Simulation summary

ScZr5Co6 (space group Immm), no spin by mBEEF -> calculated band gap 0.0 eV
Ag1 Fe3 Ti8 (space group P4/mmm, tetragonal) by HSE12s -> calculated band gap 0.0 eV
Ga5Al3Bi8 (space group R3m) by DFT (PBEsol) -> calculated band gap 0.0 eV
In2Al2PAs3 (space group Cmm2), -3% biaxial strain in the (001) plane by HSE03 -> calculated band gap 1.5 eV
Br2 O4 Pb2 Sn1 Te1 (space group Amm2, orthorhombic), under biaxial strain of +2.4% in the (100) plane, other dimensions fixed by r2SCAN meta-GGA -> calculated band gap 1.8 eV
CrRuFeGa (space group F-43m), on the lattice of CrRuFeAl by PBEsol+DMFT -> calculated band gap 0.0 eV
Ag1 Cl4 Cu2 (space group P-42m, tetragonal), under an applied pressure of 4 GPa by r²SCAN-L -> calculated band gap 0.0 eV
In1 Sc1 Te2 (space group P-3m1, trigonal) by SCAN -> calculated band gap 0.0 eV